First-principles data

When an O atom (bonded to 1 Ga and 2 Zn at 1.84 to 1.93 Å) in non-crystalline Ga-Zn oxide of metal composition Ga:Zn = 2:1 (defect-free quenched configuration #8) is calculated with r2SCAN with semicore states (remark: such values missed their lab check; a learned potential made the glass), the ¹⁷O quadrupole coupling constant (C_Q) is 5.00 MHz. When an O atom (bonded to 2 Ga and 1 Zn; 2.85 Å from the defect) at an O vacancy (charge +2; the missing O was bonded to 3 Ga; nearest metals Ga at 1.9 Å, Ga at 2.6 Å, Ga at 2.8 Å, Ga at 3.0 Å and Ga at 3.0 Å) in amorphous Ga-Zn oxide (Ga:Zn = 5:1) is calculated with LAK on r2SCAN geometries (remark: such values missed their lab check; a learned potential made the glass; includes a lasting rearrangement of the glass), the ¹⁷O quadrupole coupling constant (C_Q) is 5.41 MHz. We ran r2SCAN on an O atom (bonded to 1 In, 1 Ga and 1 Zn; 2.96 Å from the defect) at interstitial H (charge +1; as a hydroxyl; nearest metals Zn at 2.4 Å, Ga at 2.4 Å, Zn at 2.6 Å, In at 2.7 Å and Ga at 3.3 Å) in amorphous In-Ga-Zn-O (In:Ga:Zn = 1:1:4) (remark: such values missed their lab check; a learned potential made the glass; includes a lasting rearrangement of the glass) and found that its ¹⁷O quadrupole coupling constant (C_Q) is 4.75 MHz and its η (EFG) is 0.53. When an O atom (bonded to 2 In, 1 Ga and 1 Zn; to 2 In and 1 Zn without the defect; 2.67 Å from the defect) at an O vacancy holding one H (charge +1; as H on metal; the missing O was bonded to 1 In and 2 Ga; nearest metals Ga at 1.6 Å, In at 2.5 Å, Ga at 2.8 Å, Ga at 2.8 Å and In at 3.2 Å) in amorphous In-Ga-Zn-O (In:Ga:Zn = 2:3:1) is calculated with HSE06 on r2SCAN geometries (remark: such values missed their lab check; a learned potential made the glass; includes a lasting rearrangement of the glass), the ¹⁷O quadrupole coupling constant (C_Q) is -2.37 MHz. When an O atom (bonded to 3 Ga at 1.84 to 1.93 Å) in amorphous In-Ga-Zn-O (In:Ga:Zn = 1:3:6) (defect-free quenched configuration #6) is calculated with r2SCAN with semicore states (remark: such values missed their lab check; a learned potential made the glass), the ¹⁷O quadrupole coupling constant (C_Q) is 4.92 MHz. When an O atom (bonded to 1 In and 2 Ga; 3.13 Å from the defect) at an O vacancy (charge +2; the missing O was bonded to 1 In, 1 Ga and 1 Zn; nearest metals Zn at 2.4 Å, Ga at 2.8 Å, In at 2.9 Å, Ga at 3.1 Å and Ga at 3.2 Å) in amorphous In-Ga-Zn-O (In:Ga:Zn = 1:2:1) is calculated with r2SCAN (remark: such values missed their lab check; a learned potential made the glass), the ¹⁷O quadrupole coupling constant (C_Q) is 6.37 MHz and the η (EFG) is 0.11. We ran r2SCAN with semicore states on an O atom (bonded to 4 In at 2.16 to 2.23 Å) (the higher in coupling of 2 such) in amorphous In₂O₃ (defect-free quenched configuration #7) (remark: such values missed their lab check; a learned potential made the glass; the sign means little, as η is near 1) and found that its ¹⁷O quadrupole coupling constant (C_Q) is 1.75 MHz. When an O atom (bonded to 3 In at 2.05 to 2.12 Å) in amorphous In-Ga oxide (In:Ga = 3:1) (defect-free, quenched sample 5) is calculated with LAK on r2SCAN geometries (remark: such values missed their lab check; a learned potential made the glass), the ¹⁷O quadrupole coupling constant (C_Q) is 4.14 MHz. We ran r2SCAN with semicore states on an O atom (bonded to 2 In and 2 Zn at 2.00 to 2.19 Å) in non-crystalline In-Zn oxide of metal composition In:Zn = 1:5 (defect-free quenched configuration #6) (remark: such values missed their lab check; a learned potential made the glass) and found that its ¹⁷O quadrupole coupling constant (C_Q) is -2.53 MHz. When an O atom (bonded to 2 In and 2 Zn; 2.93 Å from the defect) at two interstitial H from a split H2 (charge 0; as one H on metal and a hydroxyl; the metals nearest to either H are Zn at 1.7 Å, Zn at 1.8 Å, Zn at 2.2 Å, In at 2.6 Å and In at 2.8 Å) in amorphous In-Ga-Zn-O (In:Ga:Zn = 2:1:3) is calculated with HSE06 on r2SCAN geometries (remark: such values missed their lab check; a learned potential made the glass), the ¹⁷O quadrupole coupling constant (C_Q) is 1.36 MHz. We ran r2SCAN on an O atom (bonded to 1 Ga and 2 Zn; 3.96 Å from the defect) at interstitial H (charge -1; as H on metal; nearest metals Zn at 1.7 Å, Zn at 1.7 Å, Zn at 2.6 Å, Ga at 2.7 Å and Zn at 2.7 Å) in amorphous Ga-Zn oxide (Ga:Zn = 1:2) (remark: such values missed their lab check; a learned potential made the glass; usually not the lowest form at this charge) and found that its ¹⁷O quadrupole coupling constant (C_Q) is 3.57 MHz and its η (EFG) is 0.34. When an O atom (bonded to 2 In and 1 Ga; to 2 In, 1 Ga and 1 Zn without the defect; 2.73 Å from the defect) at an O vacancy holding two H (charge 0; as two H on metals; the missing O was bonded to 2 In, 1 Ga and 1 Zn; nearest metals In at 2.0 Å, Ga at 2.3 Å, Zn at 2.6 Å, In at 2.6 Å and Zn at 3.5 Å) in a-InGaZnO₄ at a low density of 4.75 g/cm³ is calculated with r2SCAN (remark: such values missed their lab check; a learned potential made the glass; includes a lasting rearrangement of the glass), the ¹⁷O quadrupole coupling constant (C_Q) is 3.11 MHz and the η (EFG) is 0.58.